Computed values

Crystal  Symmetry  System  expt.  Functional  Remark  Result
CuScO₂  P2/c  wavelength: 193  -  HSE06  -  n(193 nm, HSE06) 2.27; birefringence at 193 nm from the HSE06 band structure 0.491
LiGaAlSiSb (011̄5) surface  R3m  -  -  r2SCAN  may be polar  γ_surf 0.79 J m-2
TbFe₆Ge₄  R3̄m  double counting: fixed, bands: r2scan, kelvin: 600  -  r2SCAN+DMFT at 600 K with a fixed double counting, paramagnetic, with an assumed rate for phonons  -  DMFT-calculated specific electrical resistance at 600 K 157 μΩ·cm
ZrTiRu₂Ir₂Al₂  P4̄m2  temperature: 300  -  r2SCAN  -  lattice thermal conductivity along the most conductive direction at 300 K (BTE, r2SCAN) 16.09 W/m-K; average LTC at 300 K excluding isotope scattering, from r2SCAN Boltzmann transport calculations 16.47 W/m-K; 4-phonon to total scattering rate ratio for heat-carrying modes (phonon BTE, r2SCAN, 300 K) 2.0 %; phonon MFP at 50% of cumulative κL at 300 K from the Boltzmann transport equation with r2SCAN 64.7 nm; κph,a (300 K, r2SCAN BTE) 16.09 W/m-K; BTE-calculated b-direction phonon thermal conductivity κph at 300 K in r2SCAN 16.09 W/m-K
Sc4As3Te  Cmmm  -  -  r2SCAN  -  crystal density 5.10 g/cc; energy relative to competing phases 36 meV/atom; crystal binding energy relative to isolated atoms 4.92 eV atom⁻¹; electronic DOS g(EF) 0.27 per eV per atom
B-Nb2O5  C2/c  -  Nb2O5 (amorphous): band gap 3.4 eV  HSE06  -  calculated electronic band gap 4.07 eV
NaHg₂InTe₄  I4̄  temperature: 300  -  Boltzmann equation in PET-MAD, on a structure that the potential relaxed and DFT didn't  -  average phonon thermal conductivity at 300 K from Boltzmann transport with an ML potential 0.45 W/m-K; phonon thermal conductivity in the direction of highest conductivity at 300 K from Boltzmann transport calculations with an ML potential 0.47 W/m-K; Boltzmann-transport lattice thermal conductivity κl along the poorest-conducting direction at 300 K from a machine-learned force field 0.42 W/m-K; max/min LTC anisotropy at 300 K (MLIP-BTE) 1.13; Tr(κL)/3 of the isotope-pure crystal at 300 K from the phonon Boltzmann equation with an ML interatomic potential 0.45 W/m-K; mean relative phonon linewidth at 300 K (BTE, machine-learning potential) 6.38 %
Mg₁₅CoO₁₆  R3̄m  -  -  r2SCAN+U  -  bulk modulus 168 GPa
Cs₂Ag₂Cu₂TaVTe₈  P2₁  -  -  r2SCAN+rVV10  -  formation energy per atom -0.53 eV atom⁻¹
CuInSeS  Pmm2  -  -  r2SCAN  -  magnetic moment per atom 0.00 μB/atom
MgGaB₆  Cmce  -  -  r2SCAN+rVV10  -  calculated electronic band gap 1.09 eV
Cs₃LiZnGaSb₃  P6̄  -  -  r2SCAN+rVV10  -  magnetic moment per atom 0.00 μB/atom